formula & symmetry & theory & energy of mixing from ZrCoSi and ZrNiSi in the Pnma structure [meV/atom] \\
\hline
Ni₃CoZr₄Si₄ & Pm, monoclinic & PET-OMat-S (machine-learned potential) & 8.240 \\